First-principles data

Calculations on HfMoAl in Amm2 with r2SCAN meta-GGA yield a density of 9.55 g cm⁻³, a decomposition energy ΔE_d (compound minus competing phases) of 11 meV atom⁻¹, a cohesive energy per atom of 5.57 eV/atom and a total DOS at the Fermi energy of 0.77 per eV per atom.
Calculations on PbSnTe₂ in P4/mmm, #123 with r2SCAN meta-GGA yield a density of 7.16 g cm⁻³, a decomposition energy ΔE_d (compound minus competing phases) of 9 meV atom⁻¹ and a cohesive energy per atom of 3.03 eV/atom.
Calculations on MnNb₃Se₆ in P6₃22, #182 with r2SCAN+rVV10 yield a density of 6.50 g cm⁻³, a decomposition energy ΔE_d (compound minus competing phases) of -13 meV atom⁻¹, a cohesive energy per atom of 5.06 eV/atom and a total DOS at the Fermi energy of 0.36 per eV per atom.
Calculations on Sc3IrCu2 in P-3m1 with r2SCAN meta-GGA yield a density of 7.48 g cm⁻³, a decomposition energy ΔE_d (compound minus competing phases) of -2 meV atom⁻¹, a cohesive energy per atom of 5.09 eV/atom and a total DOS at the Fermi energy of 0.59 per eV per atom.
With r2SCAN+rVV10, we obtain for ordered Mg₀.₄Hg₀.₆Se in I4̄m2, #119 a density of 6.26 g cm⁻³, a decomposition energy ΔE_d (compound minus competing phases) of 33 meV atom⁻¹ and a cohesive energy per atom of 2.63 eV/atom.
With rev-vdW-DF2, we obtain for BiSb₂Te₄ in R3̄m, #166 a density of 6.93 g cm⁻³, a decomposition energy ΔE_d (compound minus competing phases) of 54 meV atom⁻¹ and a total DOS at the Fermi energy of 0.49 per eV per atom.
Calculations on LiSb₂Te₄ in R3̄m, #166 with r2SCAN+rVV10 yield a density of 6.05 g cm⁻³, a decomposition energy ΔE_d (compound minus competing phases) of 27 meV atom⁻¹, a cohesive energy per atom of 2.78 eV/atom and a total DOS at the Fermi energy of 0.37 per eV per atom.
With r2SCAN+rVV10, we obtain for Ca3TeO6 in P21/c a density of 4.44 g cm⁻³, a decomposition energy ΔE_d (compound minus competing phases) of -75 meV atom⁻¹ and a cohesive energy per atom of 5.31 eV/atom.
Calculations on Ga₃GeNb₁₂ in Pmmm, #47 with r2SCAN meta-GGA yield a density of 8.45 g cm⁻³, a decomposition energy ΔE_d (compound minus competing phases) of 50 meV atom⁻¹, a cohesive energy per atom of 5.84 eV/atom and a total DOS at the Fermi energy of 1.57 per eV per atom.
With r2SCAN meta-GGA, we obtain for LiPbPd₆ in Fm3̄m, #225 a density of 11.24 g cm⁻³, a decomposition energy ΔE_d (compound minus competing phases) of 36 meV atom⁻¹, a cohesive energy per atom of 3.89 eV/atom and a total DOS at the Fermi energy of 0.79 per eV per atom.
Calculations on AlLu₈O₃₂Y₇ in Cm, #8 with r2SCAN meta-GGA yield a density of 7.24 g cm⁻³, a decomposition energy ΔE_d (compound minus competing phases) of 61 meV atom⁻¹ and a cohesive energy per atom of 6.43 eV/atom.
Calculations on Cd5OS4 in I-4m2 with r2SCAN+rVV10 yield a density of 5.14 g cm⁻³, a decomposition energy ΔE_d (compound minus competing phases) of 53 meV atom⁻¹ and a cohesive energy per atom of 3.02 eV/atom.
Calculations on CoZr₄ in I4/mmm, #139 with r2SCAN meta-GGA yield a density of 6.85 g cm⁻³, a decomposition energy ΔE_d (compound minus competing phases) of 35 meV atom⁻¹, a cohesive energy per atom of 5.59 eV/atom and a total DOS at the Fermi energy of 1.05 per eV per atom.
With DFT (PBEsol), we obtain for Sn₅Te₇ in C2/m, #12 a density of 6.58 g cm⁻³, a decomposition energy ΔE_d (compound minus competing phases) of 67 meV atom⁻¹ and a total DOS at the Fermi energy of 0.44 per eV per atom.
Calculations on double perovskite BiLaO₆Sr₂ with r2SCAN+rVV10 yield a density of 6.54 g cm⁻³, a decomposition energy ΔE_d (compound minus competing phases) of -16 meV atom⁻¹ and a cohesive energy per atom of 5.43 eV/atom.
Calculations on GeMn₇N₂ in Fm3̄m, #225 with r2SCAN+rVV10 yield a density of 6.47 g cm⁻³, a decomposition energy ΔE_d (compound minus competing phases) of 51 meV atom⁻¹, a cohesive energy per atom of 4.13 eV/atom and a total DOS at the Fermi energy of 0.61 per eV per atom.